* Li3LuBi2 (#164): r2SCAN meta-GGA formation energy per atom -0.7 eV atom⁻¹